We ran r2SCAN+rVV10 on NbPt2Se4Te2 (Cm) (+0.5% uniaxial strain along [010]) and found that its lattice constant a is 19.10 Å, its lattice constant b is 3.722 Å, its lattice constant c is 6.032 Å, its density is 8.169 g/cm³, its mean distance to the nearest neighbour is 2.549 Å and its shortest distance from Se to its first shell of neighbours is 2.444 Å.
When Co$_{4}$ZnGa$_{3}$ (R$\bar{3}$m) is calculated with r²SCAN, the lattice constant a is 4.015 Å, the lattice constant c is 19.68 Å, the density is 9.251 g/cm³ and the mean distance to the nearest neighbour is 2.441 Å.